Calculated properties

Calculations on ordered GaP0.4As0.6 [R3m] (uniaxial ε_[11-20] = +2.25%, ε⊥ = 0) with PBEsol yield a hole mass (harmonic mean over directions) of 0.112 m_e, an energy relative to the unstrained cell of 4.495 meV/atom and a uniaxial stress, positive in tension of 3.066 GPa.

Calculations on B1 sodium hydride (uniaxial [001] strain of +1.2%) with TPSS (remark: doubtful) yield a hole mass (harmonic mean over directions) of 1.521 m_e.

With PBEsol, we obtain for Al5BN6 [P3m1] (at a pressure of 2.5 GPa) a hole mass (harmonic mean over directions) of 0.865 m_e.

Calculations on ordered In0.25Al0.75P [P3m1] (+3% (11-20) biaxial strain, out-of-plane dimension fixed) with PBEsol yield a hole mass (harmonic mean over directions) of 0.319 m_e.